Simulation summary

When Dy$_{3}$Al$_{4}$ [Immm] is calculated with DFT-r2SCAN, the formation energy is -0.50 eV/atom.

When arsenopyrite-type FeAsSe is calculated with r²SCAN+rVV10, the formation energy is -0.24 eV/atom.

When Zr$_{4}$Zn$_{2}$O [C2/m] is calculated with DFT-r2SCAN, the formation energy is -1.02 eV/atom.

When VFe$_{3}$Al$_{2}$ [P$\bar{3}$m1] is calculated with DFT-r2SCAN, the formation energy is -0.20 eV/atom.

When LaOSe [Cmce] is calculated with HSE06+D3, the formation energy is -2.83 eV/atom.

When Cs$_{2}$Na$_{2}$IrO$_{4}$ [C2/m] is calculated with DFT-r2SCAN, the formation energy is -1.41 eV/atom.

We ran HSE06+D3 on Hg$_{2}$CdTe$_{2}$Se [Cmc2$_{1}$] and found that its formation energy is -0.32 eV/atom.

When Nb$_{3}$Mo$_{3}$AlSn [Pmm2] is calculated with r²SCAN+rVV10, the formation energy is -0.21 eV/atom.

When ScIrSi [Pnma] is calculated with r²SCAN+rVV10, the formation energy is -1.23 eV/atom.

We ran r²SCAN+rVV10 on Sn$_{2}$Te$_{3}$ [P4/nmm] and found that its formation energy is -0.22 eV/atom.

When BaSrMn2O6 [P63/mmc] is calculated with r²SCAN+U, the formation energy is -2.52 eV/atom.